When the reaction MoO2(acac)2(g) + 6 SiH(CH3)3(g) → Mo(s) + 5 Si(CH3)3(OH)(g) + 3 CHCCCH(g) + SiO(g) + 7 H2(g) + CH4(g) (acac: acetylacetonate) is calculated with CCSD(T) with measured sublimation enthalpies, the reaction enthalpy at 298 K is 9.50 eV. We ran ωB97M-V with measured sublimation enthalpies and rev-vdW-DF2's formation energy of the solid on the reaction 1/2 [Cu(iPr-amd)]2(g) + 2 [AlH(CH3)2]2(g) → CuAl(s) + Al(iPr-amd)(CH3)2(g) + 2 Al(CH3)3(g) + 2 H2(g) (iPr-amd: N,N'-diisopropylacetamidinate) (remark: this method missed its lab check) and found that its reaction enthalpy at 298 K is -1.27 eV.